Calculated properties

Crystal  Space group  System  Method  Remark  Result
rhombohedral AgCuO2  No. 166  -  DFT-r2SCAN  -  modulus of rigidity (G) 42 GPa; modulus of elasticity 114 GPa
orthorhombic WCoSi (102) surface  No. 40  treated as non-magnetic  DFT-r2SCAN  -  surface formation energy 3.10 J/m2
monoclinic Ca3Dy2O6  No. 12  -  DFT-HSE06  4f levels left out  theoretical band gap 5.57 eV
Zr3Pt2CuIn2Sb  I-4m2  (102) surface  DFT-r2SCAN  may be polar  surface formation energy 1.70 J/m2
monoclinic Ni5Pt3 (001) surface  No. 10  slab: large  DFT-r2SCAN  -  F adsorption energy (r2SCAN) -0.08 eV
orthorhombic Cd7Zn2(OH)Se2S6Cl  No. 36  -  HSE06+D3  -  volume per atom 22.5 A^3/atom
rhombohedral ordered BSe0.5S0.5  No. 160  -  r2SCAN+rVV10  -  volume per atom 15.0 A^3/atom
ZrOSe  P213  -  DFT-HSE06  -  theoretical direct band gap 3.61 eV; theoretical band gap with SOC 2.80 eV